[PET-MAD-S 1.6 (machine-learned potential)] ScV2N3 [Immm, orthorhombic] (remark: without LO-TO splitting): top zone-centre optical mode = 618 cm^-1
[r²SCAN] CaAg4P2 [Cmmm], -1.6% biaxial strain in the (001) plane (remark: without LO-TO splitting): top zone-centre optical mode = 410 cm^-1
[r²SCAN+rVV10] Hf3TiSe5Te3 [P3m1], at 2 GPa (remark: without LO-TO splitting): top zone-centre optical mode = 290 cm^-1
[GGA-PBEsol] Si2CN4 [Aea2, orthorhombic], +1% biaxial strain parallel to (001) (remark: without LO-TO splitting): top zone-centre optical mode = 2273 cm^-1
[LDA] Sn2Pb3Si3 [R3m, rhombohedral] (remark: without LO-TO splitting): top zone-centre optical mode = 534 cm^-1
[GGA-PBEsol] K2ZnGeCl6 [R3, rhombohedral], +3% biaxial strain parallel to (10-10) (remark: without LO-TO splitting): top zone-centre optical mode = 347 cm^-1
[optPBE-vdW] calcium metaphosphate [C2/m, monoclinic] (remark: without LO-TO splitting): top zone-centre optical mode = 1206 cm^-1
[GGA-PBEsol] AgPbF6 [P-1, triclinic], using the AgSnF6 cell parameters (remark: without LO-TO splitting): top zone-centre optical mode = 507 cm^-1